half-Heusler YNiBi (F-43m) (temperature: 300, bands: hse06, carriers: holes, doping: 19) was studied in strained cells' stresses (r2SCAN), where its longitudinal modulus used as AMSET input equals 160 GPa. Within DFT-r2SCAN, MgCrVF6 (Pmn21) is found to have a shear elastic modulus of 27 GPa and a tensile modulus of 72 GPa.